DFT results

crystal, symmetry, system, method, result
Mo3VS8, P-6m2, -, PBE+D3(BJ), density of states within about 0.4 eV of the Fermi level 0.154 states/eV per atom; spin polarisation near the Fermi level -23.17 %; largest spin moment on one atom 0.718 μB
C5Si9, R3m, -, PBE, density of states within about 0.4 eV of the Fermi level 0.226 states/eV per atom
VSi5C6, #156, ferromagnetic configuration, PBE, density of states within about 0.4 eV of the Fermi level 0.164 states/eV per atom; spin polarisation near the Fermi level 10.07 %; largest spin moment on one atom 0.457 μB
SnSi5C4Ge2, #156, "(10-10) biaxial strain, ε∥ = +3%, ε⊥ = 0", TPSS, density of states within about 0.4 eV of the Fermi level 0.181 states/eV per atom